First-principles data

Task: estimate the r2SCAN+U result for NaIn2UBr6 (space group R3).
Answer: number of 4p electrons per bromine atom in filled states 5.4 and VBM-referenced center of mass of the occupied Br 4p partial DOS -3.37 eV

Task: estimate the r2SCAN result for BeCoFeV (space group No. 216).
Answer: number of 3d electrons per vanadium atom in filled states 3.9, VBM-referenced center of mass of the occupied V 3d partial DOS -2.94 eV, number of 3d electrons per iron atom in filled states 6.9, VBM-referenced center of mass of the occupied Fe 3d partial DOS -2.06 eV, number of 3d electrons per cobalt atom in filled states 7.8 and VBM-referenced center of mass of the occupied Co 3d partial DOS -2.53 eV

Q: What does r2SCAN+U give for KCoPO4·H2O (space group No. 7)?
A: The number of 3p electrons per phosphorus atom in filled states is 1.1, the VBM-referenced center of mass of the occupied P 3p partial DOS is -5.46 eV, the number of 2p electrons per oxygen atom in filled states is 5.1 and the VBM-referenced center of mass of the occupied O 2p partial DOS is -3.63 eV.

Task: estimate the r2SCAN result for Ca2NiAl4Ge2 (space group I4/mmm).
Answer: number of 4p electrons per germanium atom in filled states 3.6 and mean energy of the filled germanium 4p states measured from the Fermi level -2.97 eV

Q: What does r2SCAN+rVV10 give for PdFr2H4 (space group No. 136)?
A: The number of 4d electrons per palladium atom in filled states is 9.3, the VBM-referenced center of mass of the occupied Pd 4d partial DOS is -1.18 eV, the number of 1s electrons per hydrogen atom in filled states is 1.3 and the VBM-referenced center of mass of the occupied H 1s partial DOS is -1.68 eV.

Q: What does r2SCAN give for Rh4RuTa5 (space group No. 123)?
A: The number of 5d electrons per tantalum atom in filled states is 3.9, the mean energy of the filled tantalum 5d states measured from the Fermi level is -2.77 eV, the number of 4d electrons per ruthenium atom in filled states is 7.3, the mean energy of the filled ruthenium 4d states measured from the Fermi level is -2.94 eV, the number of 4d electrons per rhodium atom in filled states is 8.2 and the mean energy of the filled rhodium 4d states measured from the Fermi level is -3.22 eV.

Task: estimate the r2SCAN result for Zr4Ni3Ir (space group Pmm2).
Answer: number of 4d electrons per zirconium atom in filled states 3.1, mean energy of the filled zirconium 4d states measured from the Fermi level -2.32 eV, number of 3d electrons per nickel atom in filled states 8.8, mean energy of the filled nickel 3d states measured from the Fermi level -2.22 eV, number of 5d electrons per iridium atom in filled states 8.0 and mean energy of the filled iridium 5d states measured from the Fermi level -3.29 eV

Task: estimate the r2SCAN result for Gd2NF3 (space group No. 72).
Answer: number of 2p electrons per fluorine atom in filled states 5.6 and VBM-referenced center of mass of the occupied F 2p partial DOS -5.16 eV

Task: estimate the r2SCAN result for AuCrSe2 (space group R-3m).
Answer: number of 5d electrons per gold atom in filled states 9.6, VBM-referenced center of mass of the occupied Au 5d partial DOS -3.28 eV, number of 3d electrons per chromium atom in filled states 4.7, VBM-referenced center of mass of the occupied Cr 3d partial DOS -2.52 eV, number of 4p electrons per selenium atom in filled states 4.6 and VBM-referenced center of mass of the occupied Se 4p partial DOS -3.46 eV

Q: What does r2SCAN+rVV10 give for Ta2CsS4 (space group No. 58)?
A: The number of 5p electrons per cesium atom in filled states is 6.0, the mean energy of the filled cesium 5p states measured from the Fermi level is -9.61 eV, the number of 5d electrons per tantalum atom in filled states is 3.9, the number of 3p electrons per sulfur atom in filled states is 4.6 and the mean energy of the filled sulfur 3p states measured from the Fermi level is -3.71 eV.

Task: estimate the r2SCAN result for Ag3Zn5 (space group Cmmm).
Answer: number of 4d electrons per silver atom in filled states 9.9, mean energy of the filled silver 4d states measured from the Fermi level -5.58 eV, number of 3d electrons per zinc atom in filled states 10 and mean energy of the filled zinc 3d states measured from the Fermi level -7.95 eV

Task: estimate the r2SCAN+rVV10 result for SnRb3Br7 (space group No. 8).
Answer: number of 4p electrons per rubidium atom in filled states 6.0, VBM-referenced center of mass of the occupied Rb 4p partial DOS -9.53 eV, number of 5s electrons per tin atom in filled states 1.2, VBM-referenced center of mass of the occupied Sn 5s partial DOS -7.59 eV, number of 5p electrons per tin atom in filled states 1.9 and number of 4p electrons per bromine atom in filled states 5.5

Q: What does r2SCAN give for Zn2GeSiP4 (space group No. 82)?
A: The number of 3d electrons per zinc atom in filled states is 10, the VBM-referenced center of mass of the occupied Zn 3d partial DOS is -6.84 eV, the number of 4s electrons per germanium atom in filled states is 1.3, the VBM-referenced center of mass of the occupied Ge 4s partial DOS is -9.93 eV, the number of 4p electrons per germanium atom in filled states is 2.4 and the number of 3p electrons per silicon atom in filled states is 2.4.

Q: What does r2SCAN+U give for SnIn2FeO6 (space group No. 1)?
A: The number of 5s electrons per tin atom in filled states is 0.7, the VBM-referenced center of mass of the occupied Sn 5s partial DOS is -7.89 eV, the number of 5p electrons per tin atom in filled states is 0.9, the VBM-referenced center of mass of the occupied Sn 5p partial DOS is -5.32 eV, the number of 2p electrons per oxygen atom in filled states is 5.0 and the VBM-referenced center of mass of the occupied O 2p partial DOS is -3.91 eV.

Q: What does r2SCAN+rVV10 give for InErBa2S5 (space group No. 36)?
A: The number of 5p electrons per barium atom in filled states is 6.0, the VBM-referenced center of mass of the occupied Ba 5p partial DOS is -11.61 eV, the number of 5d electrons per erbium atom in filled states is 1.8, the number of 5s electrons per indium atom in filled states is 0.9, the VBM-referenced center of mass of the occupied In 5s partial DOS is -6.16 eV and the number of 5p electrons per indium atom in filled states is 1.6.

Q: What does r2SCAN give for GaIn3Zn4Ca2 (space group No. 115)?
A: The number of 3d electrons per zinc atom in filled states is 10, the mean energy of the filled zinc 3d states measured from the Fermi level is -7.52 eV, the number of 5s electrons per indium atom in filled states is 1.5, the mean energy of the filled indium 5s states measured from the Fermi level is -5.78 eV, the number of 5p electrons per indium atom in filled states is 3.2 and the mean energy of the filled indium 5p states measured from the Fermi level is -2.46 eV.

Q: What does r2SCAN give for AlGaRaO4 (space group No. 150)?
A: The number of 4s electrons per gallium atom in filled states is 0.5, the VBM-referenced center of mass of the occupied Ga 4s partial DOS is -5.23 eV, the number of 4p electrons per gallium atom in filled states is 0.9, the VBM-referenced center of mass of the occupied Ga 4p partial DOS is -2.99 eV, the number of 3p electrons per aluminum atom in filled states is 0.7 and the VBM-referenced center of mass of the occupied Al 3p partial DOS is -2.75 eV.

Q: What does r2SCAN+rVV10 give for CdAgK2Cl5 (space group No. 36)?
A: The number of 3p electrons per potassium atom in filled states is 6.0, the VBM-referenced center of mass of the occupied K 3p partial DOS is -12.37 eV, the number of 4d electrons per silver atom in filled states is 9.9, the VBM-referenced center of mass of the occupied Ag 4d partial DOS is -1.84 eV, the number of 4d electrons per cadmium atom in filled states is 10 and the VBM-referenced center of mass of the occupied Cd 4d partial DOS is -7.74 eV.

Task: estimate the r2SCAN result for Co3CeB2 (space group No. 191).
Answer: number of 2p electrons per boron atom in filled states 2.6 and mean energy of the filled boron 2p states measured from the Fermi level -4.01 eV

Task: estimate the r2SCAN+rVV10 result for CsTe3Se (space group No. 2).
Answer: number of 5p electrons per cesium atom in filled states 6.0, VBM-referenced center of mass of the occupied Cs 5p partial DOS -8.46 eV, number of 5s electrons per tellurium atom in filled states 1.9, VBM-referenced center of mass of the occupied Te 5s partial DOS -10.88 eV, number of 5p electrons per tellurium atom in filled states 4.1 and VBM-referenced center of mass of the occupied Te 5p partial DOS -2.51 eV

Task: estimate the r2SCAN+rVV10 result for InAgSe2 (space group No. 156).
Answer: number of 4d electrons per silver atom in filled states 9.8, mean energy of the filled silver 4d states measured from the Fermi level -3.84 eV, number of 5s electrons per indium atom in filled states 1.1, mean energy of the filled indium 5s states measured from the Fermi level -6.89 eV, number of 5p electrons per indium atom in filled states 1.5 and number of 4p electrons per selenium atom in filled states 4.6

Q: What does r2SCAN+rVV10 give for BiYCa (space group No. 139)?
A: The number of 4d electrons per yttrium atom in filled states is 2.2, the mean energy of the filled yttrium 4d states measured from the Fermi level is -1.64 eV, the number of 6s electrons per bismuth atom in filled states is 1.7, the mean energy of the filled bismuth 6s states measured from the Fermi level is -11.38 eV, the number of 6p electrons per bismuth atom in filled states is 4.4 and the mean energy of the filled bismuth 6p states measured from the Fermi level is -2.91 eV.

Task: estimate the r2SCAN result for Mn2CoNi (space group P4/mmm).
Answer: number of 3d electrons per manganese atom in filled states 5.7, mean energy of the filled manganese 3d states measured from the Fermi level -2.11 eV, number of 3d electrons per cobalt atom in filled states 7.9, mean energy of the filled cobalt 3d states measured from the Fermi level -1.63 eV, number of 3d electrons per nickel atom in filled states 8.8 and mean energy of the filled nickel 3d states measured from the Fermi level -2.39 eV

Task: estimate the r2SCAN+rVV10 result for BaAu2SnBi (space group P21/m).
Answer: number of 5p electrons per barium atom in filled states 6.0, mean energy of the filled barium 5p states measured from the Fermi level -13.77 eV, number of 5d electrons per gold atom in filled states 9.7, mean energy of the filled gold 5d states measured from the Fermi level -4.72 eV, number of 5s electrons per tin atom in filled states 1.6 and mean energy of the filled tin 5s states measured from the Fermi level -7.47 eV